Compound  Symmetry  Functional  Result
In3IrBa  Pm-3m  r²SCAN  closest Ir–In contact distance 2.60 Å; closest Ba–In contact distance 3.67 Å
Cu4CaSr3O8  Pmmm  r2SCAN+U  closest Cu–O contact distance 1.91 Å; closest Ca–O contact distance 2.49 Å; closest Sr–O contact distance 2.58 Å
EuMn2O5  Pbam  r2SCAN+U  closest Mn–O contact distance 1.88 Å; closest Eu–O contact distance 2.36 Å
Ir2ScBa3O9  P-3m1  r²SCAN  closest Ir–O contact distance 1.97 Å; closest Sc–O contact distance 2.10 Å; closest Ba–O contact distance 2.86 Å